Task: estimate the Boltzmann equation in r2SCAN+rVV10, with K's mass set to 133 result for ZnK2Te2 [Ibam, orthorhombic] (temperature: 300, mass of: K, mass: 133.0).
Answer: share of κ_lat due to interband phonon tunnelling at 300 K (r2SCAN, Boltzmann equation, mass substitution on one element) 10.12 %, r2SCAN BTE 4ph share of heat-carrying phonon scattering at T = 300 K with mass substitution on one element 11.0 %, mean free path Λ_50 at which the normalized cumulative κ_lat reaches 0.5 (r²SCAN BTE, one element's mass modified, T = 300 K) 14.3 nm, κ_L along a at 300 K (BTE, r2SCAN, one element's mass modified) 0.74 W m-1 K-1, r2SCAN lattice thermal conductivity κ_lat in the b direction at 300 K from the Boltzmann transport equation with one element's mass altered 0.65 W m-1 K-1 and r²SCAN Boltzmann transport lattice thermal conductivity κ_lat along c at 300 K with an artificial mass for one element 1.09 W m-1 K-1

Q: What does Boltzmann equation in r2SCAN, with Zn's mass set to 112.4 give for zinc rhodium oxide [Fd-3m, cubic] (temperature: 300, mass of: Zn, mass: 112.4)?
A: The share of κ_lat due to interband phonon tunnelling at 300 K (r2SCAN, Boltzmann equation, mass substitution on one element) is 1.11 %, the r2SCAN BTE 4ph share of heat-carrying phonon scattering at T = 300 K with mass substitution on one element is 4.5 %, the mean free path Λ_50 at which the normalized cumulative κ_lat reaches 0.5 (r²SCAN BTE, one element's mass modified, T = 300 K) is 165.4 nm, the κ_L along a at 300 K (BTE, r2SCAN, one element's mass modified) is 34.97 W m-1 K-1, the r2SCAN lattice thermal conductivity κ_lat in the b direction at 300 K from the Boltzmann transport equation with one element's mass altered is 34.97 W m-1 K-1 and the r²SCAN Boltzmann transport lattice thermal conductivity κ_lat along c at 300 K with an artificial mass for one element is 34.97 W m-1 K-1.

Q: What does Boltzmann equation in r2SCAN+rVV10, with S's mass set to 127.6 give for ordered MgTe0.5S0.5 [I-42d, tetragonal] (temperature: 300, mass of: S, mass: 127.6)?
A: The share of κ_lat due to interband phonon tunnelling at 300 K (r2SCAN, Boltzmann equation, mass substitution on one element) is 1.65 %, the r2SCAN BTE 4ph share of heat-carrying phonon scattering at T = 300 K with mass substitution on one element is 13.4 %, the mean free path Λ_50 at which the normalized cumulative κ_lat reaches 0.5 (r²SCAN BTE, one element's mass modified, T = 300 K) is 73.2 nm, the κ_L along a at 300 K (BTE, r2SCAN, one element's mass modified) is 12.95 W m-1 K-1, the r2SCAN lattice thermal conductivity κ_lat in the b direction at 300 K from the Boltzmann transport equation with one element's mass altered is 12.95 W m-1 K-1 and the r²SCAN Boltzmann transport lattice thermal conductivity κ_lat along c at 300 K with an artificial mass for one element is 11.96 W m-1 K-1.

Q: What does Boltzmann equation in r2SCAN, with K's mass set to 133 give for DyKTe2 [R-3m, rhombohedral] (temperature: 300, grain: 20, mass of: K, mass: 133.0)?
A: The share of κ_lat due to interband phonon tunnelling at 300 K (r2SCAN, Boltzmann equation, mass substitution on one element) is 3.32 %, the r2SCAN BTE 4ph share of heat-carrying phonon scattering at T = 300 K with mass substitution on one element is 12.2 %, the mean free path Λ_50 at which the normalized cumulative κ_lat reaches 0.5 (r²SCAN BTE, one element's mass modified, T = 300 K) is 14.3 nm, the κ_L along a at 300 K (BTE, r2SCAN, one element's mass modified) is 2.29 W m-1 K-1, the r2SCAN lattice thermal conductivity κ_lat in the b direction at 300 K from the Boltzmann transport equation with one element's mass altered is 2.29 W m-1 K-1 and the r²SCAN Boltzmann transport lattice thermal conductivity κ_lat along c at 300 K with an artificial mass for one element is 1.43 W m-1 K-1.

Task: estimate the Boltzmann equation in r2SCAN+rVV10, with Se's mass set to 32.1 result for hafnium triselenide [P2_1/m, monoclinic] (temperature: 300, mass of: Se, mass: 32.1).
Answer: share of κ_lat due to interband phonon tunnelling at 300 K (r2SCAN, Boltzmann equation, mass substitution on one element) 1.82 %, r2SCAN BTE 4ph share of heat-carrying phonon scattering at T = 300 K with mass substitution on one element 10.3 %, mean free path Λ_50 at which the normalized cumulative κ_lat reaches 0.5 (r²SCAN BTE, one element's mass modified, T = 300 K) 58.3 nm, κ_L along a at 300 K (BTE, r2SCAN, one element's mass modified) 6.31 W m-1 K-1, r2SCAN lattice thermal conductivity κ_lat in the b direction at 300 K from the Boltzmann transport equation with one element's mass altered 13.22 W m-1 K-1 and r²SCAN Boltzmann transport lattice thermal conductivity κ_lat along c at 300 K with an artificial mass for one element 1.15 W m-1 K-1

Task: estimate the Boltzmann equation in r2SCAN+rVV10, with As's mass set to 31 result for Cd2Ge2As3P [C2, monoclinic] (temperature: 300, mass of: As, mass: 31.0).
Answer: share of κ_lat due to interband phonon tunnelling at 300 K (r2SCAN, Boltzmann equation, mass substitution on one element) 1.00 %, r2SCAN BTE 4ph share of heat-carrying phonon scattering at T = 300 K with mass substitution on one element 17.0 %, mean free path Λ_50 at which the normalized cumulative κ_lat reaches 0.5 (r²SCAN BTE, one element's mass modified, T = 300 K) 211.1 nm, κ_L along a at 300 K (BTE, r2SCAN, one element's mass modified) 8.64 W m-1 K-1, r2SCAN lattice thermal conductivity κ_lat in the b direction at 300 K from the Boltzmann transport equation with one element's mass altered 9.35 W m-1 K-1 and r²SCAN Boltzmann transport lattice thermal conductivity κ_lat along c at 300 K with an artificial mass for one element 9.34 W m-1 K-1

Q: What does Boltzmann equation in r2SCAN, with Ag's mass set to 63.5 give for InZn3AgS5 [P1, triclinic] (temperature: 300, mass of: Ag, mass: 63.5)?
A: The share of κ_lat due to interband phonon tunnelling at 300 K (r2SCAN, Boltzmann equation, mass substitution on one element) is 3.00 %, the r2SCAN BTE 4ph share of heat-carrying phonon scattering at T = 300 K with mass substitution on one element is 25.0 %, the mean free path Λ_50 at which the normalized cumulative κ_lat reaches 0.5 (r²SCAN BTE, one element's mass modified, T = 300 K) is 211.7 nm, the κ_L along a at 300 K (BTE, r2SCAN, one element's mass modified) is 6.54 W m-1 K-1, the r2SCAN lattice thermal conductivity κ_lat in the b direction at 300 K from the Boltzmann transport equation with one element's mass altered is 5.69 W m-1 K-1 and the r²SCAN Boltzmann transport lattice thermal conductivity κ_lat along c at 300 K with an artificial mass for one element is 5.71 W m-1 K-1.

Q: What does Boltzmann equation in r2SCAN+rVV10, with Se's mass set to 32.1 give for antimony triselenide [P2_1/c, monoclinic] (temperature: 300, mass of: Se, mass: 32.1)?
A: The share of κ_lat due to interband phonon tunnelling at 300 K (r2SCAN, Boltzmann equation, mass substitution on one element) is 7.55 %, the r2SCAN BTE 4ph share of heat-carrying phonon scattering at T = 300 K with mass substitution on one element is 9.7 %, the mean free path Λ_50 at which the normalized cumulative κ_lat reaches 0.5 (r²SCAN BTE, one element's mass modified, T = 300 K) is 25.1 nm, the κ_L along a at 300 K (BTE, r2SCAN, one element's mass modified) is 1.74 W m-1 K-1, the r2SCAN lattice thermal conductivity κ_lat in the b direction at 300 K from the Boltzmann transport equation with one element's mass altered is 0.78 W m-1 K-1 and the r²SCAN Boltzmann transport lattice thermal conductivity κ_lat along c at 300 K with an artificial mass for one element is 2.36 W m-1 K-1.

Task: estimate the Boltzmann equation in r2SCAN, with O's mass set to 22 result for neodymium oxychloride [P4/nmm, tetragonal] (temperature: 300, mass of: O, mass: 22.0).
Answer: share of κ_lat due to interband phonon tunnelling at 300 K (r2SCAN, Boltzmann equation, mass substitution on one element) 2.41 %, r2SCAN BTE 4ph share of heat-carrying phonon scattering at T = 300 K with mass substitution on one element 8.5 %, mean free path Λ_50 at which the normalized cumulative κ_lat reaches 0.5 (r²SCAN BTE, one element's mass modified, T = 300 K) 12.8 nm, κ_L along a at 300 K (BTE, r2SCAN, one element's mass modified) 7.18 W m-1 K-1, r2SCAN lattice thermal conductivity κ_lat in the b direction at 300 K from the Boltzmann transport equation with one element's mass altered 7.18 W m-1 K-1 and r²SCAN Boltzmann transport lattice thermal conductivity κ_lat along c at 300 K with an artificial mass for one element 2.04 W m-1 K-1

Task: estimate the Boltzmann equation in r2SCAN+rVV10, with Hg's mass set to 112.4 result for MgHg2S3 [Imm2] (temperature: 300, mass of: Hg, mass: 112.4).
Answer: share of κ_lat due to interband phonon tunnelling at 300 K (r2SCAN, Boltzmann equation, mass substitution on one element) 15.62 %, r2SCAN BTE 4ph share of heat-carrying phonon scattering at T = 300 K with mass substitution on one element 38.4 %, mean free path Λ_50 at which the normalized cumulative κ_lat reaches 0.5 (r²SCAN BTE, one element's mass modified, T = 300 K) 6.2 nm, κ_L along a at 300 K (BTE, r2SCAN, one element's mass modified) 1.49 W m-1 K-1, r2SCAN lattice thermal conductivity κ_lat in the b direction at 300 K from the Boltzmann transport equation with one element's mass altered 0.63 W m-1 K-1 and r²SCAN Boltzmann transport lattice thermal conductivity κ_lat along c at 300 K with an artificial mass for one element 0.84 W m-1 K-1

Task: estimate the Boltzmann equation in r2SCAN, with Be's mass set to 65.4 result for GaBe2CuTe4 [I-42m, tetragonal] (temperature: 300, mass of: Be, mass: 65.4).
Answer: share of κ_lat due to interband phonon tunnelling at 300 K (r2SCAN, Boltzmann equation, mass substitution on one element) 0.71 %, r2SCAN BTE 4ph share of heat-carrying phonon scattering at T = 300 K with mass substitution on one element 11.1 %, mean free path Λ_50 at which the normalized cumulative κ_lat reaches 0.5 (r²SCAN BTE, one element's mass modified, T = 300 K) 110.6 nm, κ_L along a at 300 K (BTE, r2SCAN, one element's mass modified) 16.75 W m-1 K-1, r2SCAN lattice thermal conductivity κ_lat in the b direction at 300 K from the Boltzmann transport equation with one element's mass altered 16.75 W m-1 K-1 and r²SCAN Boltzmann transport lattice thermal conductivity κ_lat along c at 300 K with an artificial mass for one element 14.60 W m-1 K-1

Task: estimate the Boltzmann equation in r2SCAN, with Se's mass set to 32.1 result for aluminum selenate [R-3, rhombohedral] (temperature: 300, mass of: Se, mass: 32.1).
Answer: share of κ_lat due to interband phonon tunnelling at 300 K (r2SCAN, Boltzmann equation, mass substitution on one element) 31.00 %, r2SCAN BTE 4ph share of heat-carrying phonon scattering at T = 300 K with mass substitution on one element 17.0 %, mean free path Λ_50 at which the normalized cumulative κ_lat reaches 0.5 (r²SCAN BTE, one element's mass modified, T = 300 K) 11.4 nm, κ_L along a at 300 K (BTE, r2SCAN, one element's mass modified) 2.55 W m-1 K-1, r2SCAN lattice thermal conductivity κ_lat in the b direction at 300 K from the Boltzmann transport equation with one element's mass altered 2.55 W m-1 K-1 and r²SCAN Boltzmann transport lattice thermal conductivity κ_lat along c at 300 K with an artificial mass for one element 2.17 W m-1 K-1

Task: estimate the Boltzmann equation in r2SCAN, with Cu's mass set to 24.3 result for AlMg2CuS4 [I-42m, tetragonal] (temperature: 300, mass of: Cu, mass: 24.3).
Answer: share of κ_lat due to interband phonon tunnelling at 300 K (r2SCAN, Boltzmann equation, mass substitution on one element) 2.22 %, r2SCAN BTE 4ph share of heat-carrying phonon scattering at T = 300 K with mass substitution on one element 11.7 %, mean free path Λ_50 at which the normalized cumulative κ_lat reaches 0.5 (r²SCAN BTE, one element's mass modified, T = 300 K) 83.3 nm, κ_L along a at 300 K (BTE, r2SCAN, one element's mass modified) 10.57 W m-1 K-1, r2SCAN lattice thermal conductivity κ_lat in the b direction at 300 K from the Boltzmann transport equation with one element's mass altered 10.57 W m-1 K-1 and r²SCAN Boltzmann transport lattice thermal conductivity κ_lat along c at 300 K with an artificial mass for one element 10.58 W m-1 K-1

Q: What does Boltzmann equation in r2SCAN+rVV10, with La's mass set to 88.9 give for TlLaS2 [R-3m] (temperature: 300, mass of: La, mass: 88.9)?
A: The share of κ_lat due to interband phonon tunnelling at 300 K (r2SCAN, Boltzmann equation, mass substitution on one element) is 4.48 %, the r2SCAN BTE 4ph share of heat-carrying phonon scattering at T = 300 K with mass substitution on one element is 22.9 %, the mean free path Λ_50 at which the normalized cumulative κ_lat reaches 0.5 (r²SCAN BTE, one element's mass modified, T = 300 K) is 7.8 nm, the κ_L along a at 300 K (BTE, r2SCAN, one element's mass modified) is 2.38 W m-1 K-1, the r2SCAN lattice thermal conductivity κ_lat in the b direction at 300 K from the Boltzmann transport equation with one element's mass altered is 2.38 W m-1 K-1 and the r²SCAN Boltzmann transport lattice thermal conductivity κ_lat along c at 300 K with an artificial mass for one element is 1.37 W m-1 K-1.

Task: estimate the Boltzmann equation in r2SCAN, with Sr's mass set to 40.1 result for Sr3Al3N5 [P-1] (temperature: 300, mass of: Sr, mass: 40.1).
Answer: share of κ_lat due to interband phonon tunnelling at 300 K (r2SCAN, Boltzmann equation, mass substitution on one element) 7.00 %, r2SCAN BTE 4ph share of heat-carrying phonon scattering at T = 300 K with mass substitution on one element 6.0 %, mean free path Λ_50 at which the normalized cumulative κ_lat reaches 0.5 (r²SCAN BTE, one element's mass modified, T = 300 K) 76.7 nm, κ_L along a at 300 K (BTE, r2SCAN, one element's mass modified) 7.75 W m-1 K-1, r2SCAN lattice thermal conductivity κ_lat in the b direction at 300 K from the Boltzmann transport equation with one element's mass altered 6.71 W m-1 K-1 and r²SCAN Boltzmann transport lattice thermal conductivity κ_lat along c at 300 K with an artificial mass for one element 8.14 W m-1 K-1

Q: What does Boltzmann equation in r2SCAN, with S's mass set to 8 give for hexagonal lanthanum oxysulfide [P-3m1, trigonal] (temperature: 300, grain: 20, mass of: S, mass: 8.0)?
A: The share of κ_lat due to interband phonon tunnelling at 300 K (r2SCAN, Boltzmann equation, mass substitution on one element) is 1.00 %, the r2SCAN BTE 4ph share of heat-carrying phonon scattering at T = 300 K with mass substitution on one element is 3.0 %, the mean free path Λ_50 at which the normalized cumulative κ_lat reaches 0.5 (r²SCAN BTE, one element's mass modified, T = 300 K) is 79.6 nm, the κ_L along a at 300 K (BTE, r2SCAN, one element's mass modified) is 12.35 W m-1 K-1, the r2SCAN lattice thermal conductivity κ_lat in the b direction at 300 K from the Boltzmann transport equation with one element's mass altered is 12.35 W m-1 K-1 and the r²SCAN Boltzmann transport lattice thermal conductivity κ_lat along c at 300 K with an artificial mass for one element is 9.07 W m-1 K-1.

Task: estimate the Boltzmann equation in r2SCAN, with Sc's mass set to 88.9 result for ordered Sc0.25Ga0.75N [Cm, monoclinic] (temperature: 300, mass of: Sc, mass: 88.9).
Answer: share of κ_lat due to interband phonon tunnelling at 300 K (r2SCAN, Boltzmann equation, mass substitution on one element) 0.00 %, r2SCAN BTE 4ph share of heat-carrying phonon scattering at T = 300 K with mass substitution on one element 4.0 %, mean free path Λ_50 at which the normalized cumulative κ_lat reaches 0.5 (r²SCAN BTE, one element's mass modified, T = 300 K) 138.2 nm, κ_L along a at 300 K (BTE, r2SCAN, one element's mass modified) 65.65 W m-1 K-1, r2SCAN lattice thermal conductivity κ_lat in the b direction at 300 K from the Boltzmann transport equation with one element's mass altered 87.37 W m-1 K-1 and r²SCAN Boltzmann transport lattice thermal conductivity κ_lat along c at 300 K with an artificial mass for one element 63.90 W m-1 K-1

Task: estimate the Boltzmann equation in r2SCAN, with Cd's mass set to 200.6 result for BeCd3Te4 [P-43m, cubic] (temperature: 300, mass of: Cd, mass: 200.6).
Answer: share of κ_lat due to interband phonon tunnelling at 300 K (r2SCAN, Boltzmann equation, mass substitution on one element) 2.29 %, r2SCAN BTE 4ph share of heat-carrying phonon scattering at T = 300 K with mass substitution on one element 20.2 %, mean free path Λ_50 at which the normalized cumulative κ_lat reaches 0.5 (r²SCAN BTE, one element's mass modified, T = 300 K) 78.2 nm, κ_L along a at 300 K (BTE, r2SCAN, one element's mass modified) 3.61 W m-1 K-1, r2SCAN lattice thermal conductivity κ_lat in the b direction at 300 K from the Boltzmann transport equation with one element's mass altered 3.61 W m-1 K-1 and r²SCAN Boltzmann transport lattice thermal conductivity κ_lat along c at 300 K with an artificial mass for one element 3.61 W m-1 K-1

Q: What does Boltzmann equation in r2SCAN, with Cl's mass set to 88 give for Sr2(CN2)Cl2 [C2/m] (temperature: 300, mass of: Cl, mass: 88.0)?
A: The share of κ_lat due to interband phonon tunnelling at 300 K (r2SCAN, Boltzmann equation, mass substitution on one element) is 3.92 %, the r2SCAN BTE 4ph share of heat-carrying phonon scattering at T = 300 K with mass substitution on one element is 12.9 %, the mean free path Λ_50 at which the normalized cumulative κ_lat reaches 0.5 (r²SCAN BTE, one element's mass modified, T = 300 K) is 21.5 nm, the κ_L along a at 300 K (BTE, r2SCAN, one element's mass modified) is 3.59 W m-1 K-1, the r2SCAN lattice thermal conductivity κ_lat in the b direction at 300 K from the Boltzmann transport equation with one element's mass altered is 3.25 W m-1 K-1 and the r²SCAN Boltzmann transport lattice thermal conductivity κ_lat along c at 300 K with an artificial mass for one element is 2.83 W m-1 K-1.

Task: estimate the Boltzmann equation in r2SCAN, with Si's mass set to 142.4 result for Na3Si3N5 [P-1, triclinic] (temperature: 300, mass of: Si, mass: 142.4).
Answer: share of κ_lat due to interband phonon tunnelling at 300 K (r2SCAN, Boltzmann equation, mass substitution on one element) 3.85 %, r2SCAN BTE 4ph share of heat-carrying phonon scattering at T = 300 K with mass substitution on one element 7.3 %, mean free path Λ_50 at which the normalized cumulative κ_lat reaches 0.5 (r²SCAN BTE, one element's mass modified, T = 300 K) 80.5 nm, κ_L along a at 300 K (BTE, r2SCAN, one element's mass modified) 9.82 W m-1 K-1, r2SCAN lattice thermal conductivity κ_lat in the b direction at 300 K from the Boltzmann transport equation with one element's mass altered 6.71 W m-1 K-1 and r²SCAN Boltzmann transport lattice thermal conductivity κ_lat along c at 300 K with an artificial mass for one element 9.22 W m-1 K-1

Q: What does Boltzmann equation in r2SCAN+rVV10, with Hg's mass set to 24.3 give for ZnHg2S3 [Cmc2_1, orthorhombic] (temperature: 300, mass of: Hg, mass: 24.3)?
A: The share of κ_lat due to interband phonon tunnelling at 300 K (r2SCAN, Boltzmann equation, mass substitution on one element) is 17.61 %, the r2SCAN BTE 4ph share of heat-carrying phonon scattering at T = 300 K with mass substitution on one element is 36.7 %, the mean free path Λ_50 at which the normalized cumulative κ_lat reaches 0.5 (r²SCAN BTE, one element's mass modified, T = 300 K) is 18.6 nm, the κ_L along a at 300 K (BTE, r2SCAN, one element's mass modified) is 1.86 W m-1 K-1, the r2SCAN lattice thermal conductivity κ_lat in the b direction at 300 K from the Boltzmann transport equation with one element's mass altered is 1.82 W m-1 K-1 and the r²SCAN Boltzmann transport lattice thermal conductivity κ_lat along c at 300 K with an artificial mass for one element is 2.06 W m-1 K-1.

Task: estimate the Boltzmann equation in r2SCAN, with Au's mass set to 107.9 result for Au2InGaO4 [P-3m1] (temperature: 300, mass of: Au, mass: 107.9).
Answer: share of κ_lat due to interband phonon tunnelling at 300 K (r2SCAN, Boltzmann equation, mass substitution on one element) 1.79 %, r2SCAN BTE 4ph share of heat-carrying phonon scattering at T = 300 K with mass substitution on one element 10.8 %, mean free path Λ_50 at which the normalized cumulative κ_lat reaches 0.5 (r²SCAN BTE, one element's mass modified, T = 300 K) 65.5 nm, κ_L along a at 300 K (BTE, r2SCAN, one element's mass modified) 10.42 W m-1 K-1, r2SCAN lattice thermal conductivity κ_lat in the b direction at 300 K from the Boltzmann transport equation with one element's mass altered 10.42 W m-1 K-1 and r²SCAN Boltzmann transport lattice thermal conductivity κ_lat along c at 300 K with an artificial mass for one element 21.47 W m-1 K-1

Q: What does Boltzmann equation in r2SCAN+rVV10, with Ga's mass set to 114.8 give for ordered Ga0.5Al0.5Sb [R3m, rhombohedral] (temperature: 300, mass of: Ga, mass: 114.8)?
A: The share of κ_lat due to interband phonon tunnelling at 300 K (r2SCAN, Boltzmann equation, mass substitution on one element) is 0.21 %, the r2SCAN BTE 4ph share of heat-carrying phonon scattering at T = 300 K with mass substitution on one element is 13.1 %, the mean free path Λ_50 at which the normalized cumulative κ_lat reaches 0.5 (r²SCAN BTE, one element's mass modified, T = 300 K) is 193.3 nm, the κ_L along a at 300 K (BTE, r2SCAN, one element's mass modified) is 26.31 W m-1 K-1, the r2SCAN lattice thermal conductivity κ_lat in the b direction at 300 K from the Boltzmann transport equation with one element's mass altered is 26.31 W m-1 K-1 and the r²SCAN Boltzmann transport lattice thermal conductivity κ_lat along c at 300 K with an artificial mass for one element is 20.76 W m-1 K-1.

Q: What does Boltzmann equation in r2SCAN, with Cl's mass set to 111.2 give for calcium nitride chloride [R-3m, rhombohedral] (temperature: 300, grain: 20, mass of: Cl, mass: 111.2)?
A: The share of κ_lat due to interband phonon tunnelling at 300 K (r2SCAN, Boltzmann equation, mass substitution on one element) is 2.61 %, the r2SCAN BTE 4ph share of heat-carrying phonon scattering at T = 300 K with mass substitution on one element is 9.1 %, the mean free path Λ_50 at which the normalized cumulative κ_lat reaches 0.5 (r²SCAN BTE, one element's mass modified, T = 300 K) is 12.2 nm, the κ_L along a at 300 K (BTE, r2SCAN, one element's mass modified) is 6.08 W m-1 K-1, the r2SCAN lattice thermal conductivity κ_lat in the b direction at 300 K from the Boltzmann transport equation with one element's mass altered is 6.08 W m-1 K-1 and the r²SCAN Boltzmann transport lattice thermal conductivity κ_lat along c at 300 K with an artificial mass for one element is 3.65 W m-1 K-1.

Task: estimate the Boltzmann equation in r2SCAN, with Sr's mass set to 40.1 result for SrCd2O3 [Cmcm] (temperature: 300, mass of: Sr, mass: 40.1).
Answer: share of κ_lat due to interband phonon tunnelling at 300 K (r2SCAN, Boltzmann equation, mass substitution on one element) 6.15 %, r2SCAN BTE 4ph share of heat-carrying phonon scattering at T = 300 K with mass substitution on one element 14.8 %, mean free path Λ_50 at which the normalized cumulative κ_lat reaches 0.5 (r²SCAN BTE, one element's mass modified, T = 300 K) 42.5 nm, κ_L along a at 300 K (BTE, r2SCAN, one element's mass modified) 3.17 W m-1 K-1, r2SCAN lattice thermal conductivity κ_lat in the b direction at 300 K from the Boltzmann transport equation with one element's mass altered 3.42 W m-1 K-1 and r²SCAN Boltzmann transport lattice thermal conductivity κ_lat along c at 300 K with an artificial mass for one element 8.14 W m-1 K-1

Q: What does Boltzmann equation in r2SCAN, with S's mass set to 79 give for ordered CdSe0.5S0.5 [P3m1, trigonal] (temperature: 300, mass of: S, mass: 79.0)?
A: The share of κ_lat due to interband phonon tunnelling at 300 K (r2SCAN, Boltzmann equation, mass substitution on one element) is 0.93 %, the r2SCAN BTE 4ph share of heat-carrying phonon scattering at T = 300 K with mass substitution on one element is 31.0 %, the mean free path Λ_50 at which the normalized cumulative κ_lat reaches 0.5 (r²SCAN BTE, one element's mass modified, T = 300 K) is 154.9 nm, the κ_L along a at 300 K (BTE, r2SCAN, one element's mass modified) is 7.21 W m-1 K-1, the r2SCAN lattice thermal conductivity κ_lat in the b direction at 300 K from the Boltzmann transport equation with one element's mass altered is 7.21 W m-1 K-1 and the r²SCAN Boltzmann transport lattice thermal conductivity κ_lat along c at 300 K with an artificial mass for one element is 7.23 W m-1 K-1.

Q: What does Boltzmann equation in r2SCAN, with Zn's mass set to 24.3 give for ordered Mg0.5Zn0.5S [P-4m2, tetragonal] (temperature: 300, mass of: Zn, mass: 24.3)?
A: The share of κ_lat due to interband phonon tunnelling at 300 K (r2SCAN, Boltzmann equation, mass substitution on one element) is 0.31 %, the r2SCAN BTE 4ph share of heat-carrying phonon scattering at T = 300 K with mass substitution on one element is 13.0 %, the mean free path Λ_50 at which the normalized cumulative κ_lat reaches 0.5 (r²SCAN BTE, one element's mass modified, T = 300 K) is 77.4 nm, the κ_L along a at 300 K (BTE, r2SCAN, one element's mass modified) is 35.74 W m-1 K-1, the r2SCAN lattice thermal conductivity κ_lat in the b direction at 300 K from the Boltzmann transport equation with one element's mass altered is 35.74 W m-1 K-1 and the r²SCAN Boltzmann transport lattice thermal conductivity κ_lat along c at 300 K with an artificial mass for one element is 31.44 W m-1 K-1.

Task: estimate the Boltzmann equation in r2SCAN, with H's mass set to 19 result for YHS [P-6m2] (temperature: 300, mass of: H, mass: 19.0).
Answer: share of κ_lat due to interband phonon tunnelling at 300 K (r2SCAN, Boltzmann equation, mass substitution on one element) 0.00 %, r2SCAN BTE 4ph share of heat-carrying phonon scattering at T = 300 K with mass substitution on one element 6.0 %, mean free path Λ_50 at which the normalized cumulative κ_lat reaches 0.5 (r²SCAN BTE, one element's mass modified, T = 300 K) 27.5 nm, κ_L along a at 300 K (BTE, r2SCAN, one element's mass modified) 18.82 W m-1 K-1, r2SCAN lattice thermal conductivity κ_lat in the b direction at 300 K from the Boltzmann transport equation with one element's mass altered 18.82 W m-1 K-1 and r²SCAN Boltzmann transport lattice thermal conductivity κ_lat along c at 300 K with an artificial mass for one element 13.09 W m-1 K-1

Task: estimate the Boltzmann equation in r2SCAN, with Ta's mass set to 24.3 result for TaMg2N3 [Cmc2_1, orthorhombic] (temperature: 300, mass of: Ta, mass: 24.3).
Answer: share of κ_lat due to interband phonon tunnelling at 300 K (r2SCAN, Boltzmann equation, mass substitution on one element) 0.69 %, r2SCAN BTE 4ph share of heat-carrying phonon scattering at T = 300 K with mass substitution on one element 3.1 %, mean free path Λ_50 at which the normalized cumulative κ_lat reaches 0.5 (r²SCAN BTE, one element's mass modified, T = 300 K) 98.6 nm, κ_L along a at 300 K (BTE, r2SCAN, one element's mass modified) 43.44 W m-1 K-1, r2SCAN lattice thermal conductivity κ_lat in the b direction at 300 K from the Boltzmann transport equation with one element's mass altered 47.62 W m-1 K-1 and r²SCAN Boltzmann transport lattice thermal conductivity κ_lat along c at 300 K with an artificial mass for one element 56.91 W m-1 K-1

Q: What does Boltzmann equation in r2SCAN, with Er's mass set to 45 give for InErO3 [P6_3cm, hexagonal] (temperature: 300, mass of: Er, mass: 45.0)?
A: The share of κ_lat due to interband phonon tunnelling at 300 K (r2SCAN, Boltzmann equation, mass substitution on one element) is 5.10 %, the r2SCAN BTE 4ph share of heat-carrying phonon scattering at T = 300 K with mass substitution on one element is 3.0 %, the mean free path Λ_50 at which the normalized cumulative κ_lat reaches 0.5 (r²SCAN BTE, one element's mass modified, T = 300 K) is 69.8 nm, the κ_L along a at 300 K (BTE, r2SCAN, one element's mass modified) is 12.33 W m-1 K-1, the r2SCAN lattice thermal conductivity κ_lat in the b direction at 300 K from the Boltzmann transport equation with one element's mass altered is 12.33 W m-1 K-1 and the r²SCAN Boltzmann transport lattice thermal conductivity κ_lat along c at 300 K with an artificial mass for one element is 12.72 W m-1 K-1.

Task: estimate the Boltzmann equation in r2SCAN+rVV10, with Be's mass set to 200.6 result for BeCu2GeTe4 [I-4, tetragonal] (temperature: 300, mass of: Be, mass: 200.6).
Answer: share of κ_lat due to interband phonon tunnelling at 300 K (r2SCAN, Boltzmann equation, mass substitution on one element) 0.74 %, r2SCAN BTE 4ph share of heat-carrying phonon scattering at T = 300 K with mass substitution on one element 9.8 %, mean free path Λ_50 at which the normalized cumulative κ_lat reaches 0.5 (r²SCAN BTE, one element's mass modified, T = 300 K) 161.0 nm, κ_L along a at 300 K (BTE, r2SCAN, one element's mass modified) 8.65 W m-1 K-1, r2SCAN lattice thermal conductivity κ_lat in the b direction at 300 K from the Boltzmann transport equation with one element's mass altered 8.65 W m-1 K-1 and r²SCAN Boltzmann transport lattice thermal conductivity κ_lat along c at 300 K with an artificial mass for one element 7.92 W m-1 K-1

Q: What does Boltzmann equation in r2SCAN, with W's mass set to 297 give for W8Sn5O22 [P6_3/m, hexagonal] (temperature: 300, mass of: W, mass: 297.0)?
A: The share of κ_lat due to interband phonon tunnelling at 300 K (r2SCAN, Boltzmann equation, mass substitution on one element) is 9.22 %, the r2SCAN BTE 4ph share of heat-carrying phonon scattering at T = 300 K with mass substitution on one element is 10.7 %, the mean free path Λ_50 at which the normalized cumulative κ_lat reaches 0.5 (r²SCAN BTE, one element's mass modified, T = 300 K) is 85.3 nm, the κ_L along a at 300 K (BTE, r2SCAN, one element's mass modified) is 3.66 W m-1 K-1, the r2SCAN lattice thermal conductivity κ_lat in the b direction at 300 K from the Boltzmann transport equation with one element's mass altered is 3.66 W m-1 K-1 and the r²SCAN Boltzmann transport lattice thermal conductivity κ_lat along c at 300 K with an artificial mass for one element is 2.14 W m-1 K-1.